* Zr2TaCN2 (R3m): DFT (PBEsol) PBEsol temperature derivative of pressure at constant volume and 300 K 4.40 MPa/K, abs(mean αL) (PBEsol, 300 K) 5.4 ppm/K
* Pd3Tl2Se2 (R-3m): DFT (PBEsol) PBEsol temperature derivative of pressure at constant volume and 300 K 3.89 MPa/K
* DyPaN2 (R-3m, no. 166): DFT (PBEsol) PBEsol temperature derivative of pressure at constant volume and 300 K 3.72 MPa/K, abs(mean αL) (PBEsol, 300 K) 6.3 ppm/K
* PrB2C2 (I4/mcm): DFT (PBEsol) PBEsol temperature derivative of pressure at constant volume and 300 K 2.59 MPa/K, abs(mean αL) (PBEsol, 300 K) 5.6 ppm/K